formula & symmetry & case & functional & remark & result \\
\hline
magnetoplumbite-type CA6(10-12) surface & - & terminated by half a plane of Al over AlO, from the bulk band edges & r²SCAN & - & electron affinity (EA) 1.06 eV \\
Na3AlS3(001) surface & P21/c, no. 14 & terminated by S over Na, from the bulk band edges & r²SCAN & - & E_vac − E_VBM 5.33 eV \\
Mg4TiN4(10-1) surface & P-1, no. 2 & terminated by Mg over N, Mg, N, Mg and MgN, from the bulk band edges & HSE06 & - & electron affinity (EA) 1.99 eV \\
Ca5Ga6O14 & Cmc21 & F on O's site, site 8b at 0.16 0.15 0.91, in the growth that favours it most & r²SCAN with HSE06 band edges & - & formation energy (charge +1, Fermi level at VBM) -2.73 eV; formation energy (charge 0, Fermi level at VBM) 1.41 eV; formation energy (charge -1, Fermi level at VBM) 6.07 eV \\
BN & F-43m & C on N's site, in the growth that favours it most & r²SCAN with HSE06 band edges & further charges may be stable & energy of defect formation with the Fermi level at the gap centre 0.73 eV \\
TmCoGa5(001) surface & P4/mmm, no. 123 & terminated by 2 Ga over Co & r²SCAN & - & workfunction 4.20 eV \\
Sc3In2Ga(100) surface & P4/mmm, no. 123 & terminated by half a plane of In2Ga over 3 Sc & r²SCAN & - & workfunction 3.94 eV \\
SrRh2As2 & I4/mmm & (001) surface, ending in half a plane of Sr over As & r²SCAN & - & vertical relaxation of surface strontium (negative towards the centre of the slab) -0.52 Å \\
KZnSb(0001) surface & P63/mmc, no. 194 & terminated by half a plane of K over ZnSb & r²SCAN+rVV10 & The ionisation energy lies outside the usual range, so it may be wrong & E_surf 0.49 J m⁻² \\
CsAl(NH2)4 & P4/n & (101) surface, ending in H (out of 3 H) over 2 H (out of NH2), N, N (out of NH2), 2 H (out of 3 H) and H & r²SCAN+rVV10 & - & vertical relaxation of surface hydrogen (negative towards the centre of the slab) -0.06 Å \\
CaCu2P2(101) surface & I4/mmm, no. 139 & terminated by half a plane of Ca over Cu & r²SCAN & - & isotropic surface stress f (tensile positive) 0.6 N/m \\
orthorhombic ruthenium ditelluride & - & Sb substituting for Te & HSE06 & further charges may be stable & (0/-) defect level above the top of the valence band 0.01 eV; (0/-) defect level below the bottom of the conduction band 1.07 eV \\